Computed values

Compound & System & Theory & Force on fluorine directed back towards the surface at 5.65 fs [eV/Å] & Force on fluorine directed back towards the surface at 11.98 fs [eV/Å] & Force on fluorine directed back towards the surface at 18.1 fs [eV/Å] & Force on fluorine directed back towards the surface at 26.81 fs [eV/Å] & Force on fluorine directed back towards the surface at 37.33 fs [eV/Å] & Force on fluorine directed back towards the surface at 49.78 fs [eV/Å] \\
\hline
fluorinated α-Al2O3(0001), with 15.3 bridging F per nm² & recoil ejection of F from the surface, outermost surface F, 2-fold coordinated to Al, one run after a 9.357 eV kick straight out along the normal, lateral cell area 1.37 nm², 0 K & r²SCAN molecular dynamics & 3.83 & 3.91 & 3.18 & 2.35 & 1.42 & 0.76 \\